Calculations on Zn2SnO4 (P4122) doped with 1.5×10^21 cm^-3 Zr on Zn sites (6.25% substitution) (periodic array of neutral dopants, site beside 6 O, at the undoped r2SCAN lattice, site symmetry 2, no spin-orbit coupling) with LAK on r2SCAN geometries (remark: not checked against measurements; another form is close in energy, and other methods may prefer it) yield a shift of the valence band maximum on doping, referenced to the host atomic cores of -0.096 eV, a Bloch character retained by the valence band edge of 84 %, a proportion of the VBM wavefunction residing on Zr of 0.2 %, a doping-induced conduction band edge shift (aligned at the host cores) of -0.061 eV, a CBM spectral weight of 97 % and a Zr character at the bottom of the conduction band of 1.0 %.
With LAK on r2SCAN geometries, we obtain for InP (F-43m) with Al on 6.25% of the In sites (1.2×10²¹ cm⁻³) (periodic array of neutral dopants, at the undoped r2SCAN+rVV10 lattice, no spin-orbit coupling) (remark: not checked against measurements) a shift of the valence band maximum on doping, referenced to the host atomic cores of -0.041 eV, a Bloch character retained by the valence band edge of 97 %, a proportion of the VBM wavefunction residing on Al of 0.6 %, a doping-induced conduction band edge shift (aligned at the host cores) of 0.010 eV, a CBM spectral weight of 100 % and an Al character at the bottom of the conduction band of 1.7 %.
Calculations on γ-InSe (R3m) with Si on 3.12% of the In sites (5.3×10²⁰ cm⁻³) (bulk layered crystal, periodic array of neutral dopants, site beside 3 Se and 1 In (in its layer's upper half, along z), at the undoped r2SCAN+rVV10 lattice, site symmetry 3m, no spin-orbit coupling) with LAK on r2SCAN+rVV10 geometries (remark: not checked against measurements; another form is close in energy, and other methods may prefer it) yield a shift of the valence band maximum on doping, referenced to the host atomic cores of -0.048 eV, a Bloch character retained by the valence band edge of 97 %, a proportion of the VBM wavefunction residing on Si of 0.4 %, a doping-induced conduction band edge shift (aligned at the host cores) of -0.104 eV, a CBM spectral weight of 95 % and a Si character at the bottom of the conduction band of 2.4 %.
With LAK on r2SCAN geometries, we obtain for Ge-doped InAlP2 (P4̅m2), 3.12% Ge_P, 6.8×10²⁰ cm⁻³ (ordered alloy, periodic array of neutral dopants, at the undoped r2SCAN lattice, no spin-orbit coupling) (remark: not checked against measurements) a shift of the valence band maximum on doping, referenced to the host atomic cores of 0.048 eV, a Bloch character retained by the valence band edge of 77 %, a proportion of the VBM wavefunction residing on Ge of 7.2 %, a difference in valence band edge energy between spin channels (minority minus majority) of -0.118 eV, a doping-induced conduction band edge shift (aligned at the host cores) of 0.018 eV and a CBM spectral weight of 99 %.
Calculations on α-Ga2O3 (R-3c) containing 2.6×10²¹ cm⁻³ substitutional W on Ga sites (6.25% site fraction) (periodic array of neutral dopants, at the undoped r2SCAN lattice, no spin-orbit coupling) with r2SCAN (remark: not checked against measurements) yield a shift of the valence band maximum on doping, referenced to the host atomic cores of -0.086 eV, a Bloch character retained by the valence band edge of 94 %, a proportion of the VBM wavefunction residing on W of 0.3 % and a difference in valence band edge energy between spin channels (minority minus majority) of 0.026 eV.
With HSE06 on r2SCAN+rVV10 geometries, we obtain for HfS2:Nb (space group P-3m1) with Nb substituting 11.1% of Hf, [Nb_Hf] = 1.7×10²¹ cm⁻³ (bulk layered crystal, periodic array of neutral dopants, at the undoped r2SCAN+rVV10 lattice, no spin-orbit coupling) (remark: not checked against measurements; its carriers are neither clearly free nor bound) a shift of the valence band maximum on doping, referenced to the host atomic cores of -0.018 eV, a Bloch character retained by the valence band edge of 100 % and a proportion of the VBM wavefunction residing on Nb of 0.1 %.
Calculations on Br-doped γ-InSe (space group R3m), 6.25% Br on the Se sublattice, 1.1×10²¹ cm⁻³ (bulk layered crystal, periodic array of neutral dopants, site beside 3 In (in its layer's upper half, along z), at the undoped r2SCAN+rVV10 lattice, site symmetry 3m, no spin-orbit coupling) with r2SCAN on r2SCAN+rVV10 geometries (remark: not checked against measurements; another form is close in energy, and other methods may prefer it; its carriers are neither clearly free nor bound) yield a shift of the valence band maximum on doping, referenced to the host atomic cores of -0.108 eV, a Bloch character retained by the valence band edge of 96 %, a proportion of the VBM wavefunction residing on Br of 1.9 % and a difference in valence band edge energy between spin channels (minority minus majority) of 0.021 eV.
With TASK on r2SCAN geometries, we obtain for Si3Ge (P-4m2) doped with sulfur to 7.5×10²⁰ cm⁻³ (6.25% of the germanium sites) (ordered alloy, periodic array of neutral dopants, at the undoped r2SCAN lattice, no spin-orbit coupling) (remark: not checked against measurements; its carriers are neither clearly free nor bound) a shift of the valence band maximum on doping, referenced to the host atomic cores of -0.118 eV, a Bloch character retained by the valence band edge of 95 % and a proportion of the VBM wavefunction residing on S of 1.8 %.